Computed values

We ran r²SCAN+rVV10 on MgAl2S4 (space group R-3m) (remark: without LO-TO splitting) and found that its highest Γ-point phonon frequency is 597 cm^-1.

We ran r²SCAN+rVV10 on U3Sb4 (space group I-43d) (remark: has imaginary modes; without LO-TO splitting) and found that its highest Γ-point phonon frequency is 148 cm^-1.

When ScTaIr2Sb2 (space group Pmn2_1) is calculated with DFT (r2SCAN) (remark: without LO-TO splitting), the highest Γ-point phonon frequency is 271 cm^-1.

We ran r²SCAN+U on ordered Ba0.5Sr0.5CoO3 (space group P-6m2) (remark: has imaginary modes; without LO-TO splitting) and found that its highest Γ-point phonon frequency is 668 cm^-1.

When Tl3BiO3 (space group P2_1/m) is calculated with r²SCAN+rVV10 (remark: without LO-TO splitting), the highest Γ-point phonon frequency is 482 cm^-1.

We ran DFT (r2SCAN) on Be4Te3Se (space group P-4m2) (remark: without LO-TO splitting) and found that its highest Γ-point phonon frequency is 552 cm^-1.

We ran DFT (r2SCAN) on Ruddlesden-Popper Ca3Ti2O7 (remark: without LO-TO splitting) and found that its highest Γ-point phonon frequency is 805 cm^-1.

When CuTa2O6 (space group P-1) is calculated with DFT (r2SCAN) (remark: without LO-TO splitting), the highest Γ-point phonon frequency is 875 cm^-1.

We ran r²SCAN+rVV10 on C3H5Cl3MnN2 (space group C2/c) (remark: without LO-TO splitting) and found that its highest Γ-point phonon frequency is 3281 cm^-1.

When La2PdO2 (space group I4/mmm) is calculated with DFT (r2SCAN) (remark: without LO-TO splitting), the highest Γ-point phonon frequency is 448 cm^-1.

We ran r²SCAN+rVV10 on TlNb2PS10 (space group Pc) (remark: without LO-TO splitting) and found that its highest Γ-point phonon frequency is 620 cm^-1.

When Gd2Ti2O7 (space group C2/m) is calculated with DFT (r2SCAN) (remark: without LO-TO splitting), the highest Γ-point phonon frequency is 850 cm^-1.